DFT results

- ordered MgHf0.5Ti1.5O5 (Cm), neutral Ti-site vacancy (site 3 of 3), 48-atom simulation cell, with respect to the elemental phases: hybrid DFT (HSE06) energy of formation 14.63 eV
- CdGa5Al5O16 (Cm), neutral O-site vacancy (site 4 of 12), 27-atom simulation cell, with respect to the elemental phases: r2SCAN+D4 energy of formation 6.01 eV
- Pd2InF8 (C2/m), neutral F-site vacancy (site 3 of 3), 33-atom simulation cell, with respect to the elemental phases: hybrid DFT (HSE06) (remark: doubtful: it includes the strain energy of another functional's geometry) energy of formation 2.16 eV
- Ca4RhAg3 (R-3m), neutral Ag-site vacancy (next to 3 Ag, 8 Ca and 3 Rh), 32-atom simulation cell, with respect to the elemental phases: vdW-DF-C09 (remark: doubtful: it includes the strain energy of another functional's geometry) energy of formation 0.74 eV
- Nb5BGe3 (P63/mcm), neutral Nb vacancy (17-fold site), 36-atom cell, from the pure elements: DFT (r2SCAN) energy of formation 2.79 eV
- Ti3C2O (C2/m), neutral Ti vacancy (site 1 of 2), 36-atom cell, from the pure elements: DFT (r2SCAN) energy of formation 4.63 eV
- ordered Zr0.5Ti0.5Pd7 (P4/mmm), neutral Pd-site vacancy (site 2 of 5), 32-atom simulation cell, with respect to the elemental phases: DFT (r2SCAN) energy of formation 1.15 eV
- LiCO2 (P21/c), neutral O-site vacancy (site 1 of 2), 32-atom simulation cell, with respect to the elemental phases: hybrid DFT (HSE06) (remark: doubtful: it includes the strain energy of another functional's geometry) energy of formation 5.34 eV
- YPd3Al2 (P63/mmc), neutral C interstitial, 36-atom cell, from the pure elements: optPBE-vdW (remark: doubtful: it includes the strain energy of another functional's geometry) energy of formation 1.62 eV
- ordered YSc2.5In0.5N4 (P4/mmm), neutral In antisite on the Sc site (site 2 of 2), 32-atom simulation cell, with respect to the elemental phases: PET-OMAD-S (machine-learned potential) energy of formation 4.62 eV
- TaMo3Ge4Si4 (Pm), neutral Si vacancy (next to 3 Ge, 3 Mo, 2 Si and 2 Ta), 24-atom cell, from the pure elements: hybrid DFT (HSE06) (remark: doubtful: it includes the strain energy of another functional's geometry) energy of formation 4.37 eV
- BaRh2F12 (P-1), neutral F-site vacancy (site 5 of 6), 30-atom simulation cell, with respect to the elemental phases: r2SCAN+D3(BJ) energy of formation 2.80 eV
- ordered Hf0.5Zr0.5S1.5Te0.5 (P2/m), neutral native Hf interstitial, 24-atom simulation cell, with respect to the elemental phases: PET-OMat-S+D3(BJ) (machine-learned potential) energy of formation -1.96 eV
- In4Ga2As3Sb3 (Pm), neutral Sb-site vacancy (next to 2 Ga and 2 In), 24-atom simulation cell, with respect to the elemental phases: DFT-PBEsol energy of formation 1.92 eV
- half-Heusler HfRhAs, neutral Rh-site vacancy, 24-atom simulation cell, with respect to the elemental phases: TM energy of formation 2.26 eV
- ordered BeZn2S0.5Se2.5 (P3m1), neutral S antisite on the Se site (site 5 of 5), 48-atom simulation cell, with respect to the elemental phases: DFT-PBEsol energy of formation -0.22 eV
- MgGa5 (R32), neutral Mg-site vacancy, in the gallium-rich limit, using a cell of 24 atoms: OFR2 (remark: doubtful: it includes the strain energy of another functional's geometry) energy of formation 0.84 eV
- Mg2Cu3Zn (P63/mmc), neutral Zn antisite on the Cu site, 36-atom simulation cell, with respect to the elemental phases: DFT (r2SCAN) energy of formation -0.20 eV
- MgRhCoSi (F-43m), neutral Co antisite on the Mg site, 32-atom simulation cell, with respect to the elemental phases: DFT-PBEsol energy of formation 1.02 eV
- Mo2CuAl9 (P312), neutral Mo-site vacancy (next to 12 Al), 36-atom simulation cell, with respect to the elemental phases: PET-MAD-S 1.6 (machine-learned potential) energy of formation 3.34 eV
- Mg6Sn5Bi (C2/m), neutral Sn vacancy (site 1 of 3), 24-atom cell, from the pure elements: hybrid DFT (HSE06) (remark: doubtful: it includes the strain energy of another functional's geometry) energy of formation 0.48 eV
- WMo7 (R-3m), neutral Mo vacancy (site 2 of 3), 32-atom cell, Mo-rich: hybrid DFT (HSE06) (remark: doubtful: it includes the strain energy of another functional's geometry) energy of formation 3.79 eV
- RbNiC2N2Br (I4/mmm), neutral Rb vacancy, 28-atom cell, from the pure elements: DFT (LDA) (remark: doubtful: it includes the strain energy of another functional's geometry) energy of formation 4.05 eV
- In5Se8 (I-4m2), neutral Se-site vacancy (3-fold site), in the selenium-rich limit, using a cell of 26 atoms: DFT (LDA) (remark: doubtful: it includes the strain energy of another functional's geometry) energy of formation -0.37 eV